We ran DFT (PBEsol) on copper(III) oxide (#43) (remark: doubtful: two programs disagree under PBEsol) and found that its formation enthalpy is -0.48 eV atom⁻¹.

When LuAP (#167) is calculated with DFT (PBEsol), the formation enthalpy is -3.37 eV atom⁻¹.

When Heusler ZrNi2In (Fm-3m) is calculated with AM05, the formation enthalpy is -0.46 eV atom⁻¹.

When YNbSe4 (#88) is calculated with TM, the formation enthalpy is -1.03 eV atom⁻¹.

We ran WC on Cu2HgSiSe2Te2 (#42) (remark: doubtful: it includes the strain energy of another functional's geometry) and found that its formation enthalpy is -0.17 eV atom⁻¹.

When CaAgGa3 (#119) is calculated with PET-OMat-S (machine-learned potential), the formation enthalpy is -0.35 eV atom⁻¹.

When Co5NiAl2 (I4/mmm) is calculated with HSE06 hybrid DFT, the formation enthalpy is -0.37 eV atom⁻¹.

When BaCu3Si (#160) is calculated with r2SCAN+SOC, the formation enthalpy is -0.11 eV atom⁻¹.